Computed values

[GAM] SrCa2NSb in P4/mmm: elastic stiffness c44 = 38.40 GPa, ν_VRH = 0.165, longitudinal wave velocity of the polycrystalline aggregate = 5.023 km/s, transverse elastic wave velocity in the polycrystal = 3.181 km/s, elastic Debye temperature θD = 352.3 K
[DFT-r2SCAN] Na3AgBr3I in Cm: electron effective mass m* = 0.38 m_e